{"formula": "Si/Ti-terminated Ti5Si3(0001) with one Si atom 5.1 Å below the surface replaced by Sb", "xc": "rev-vdW-DF2", "Sb height above the topmost atoms of the clean surface [angstrom]": -5.09, "Sb displacement from the ideal lattice site [angstrom]": 0.05, "closest antimony–titanium contact distance [angstrom]": 2.65, "closest antimony–silicon contact distance [angstrom]": 3.04, "Sb Bader charge [e]": -1.36, "largest host-lattice atomic displacement u_max [angstrom]": 0.17}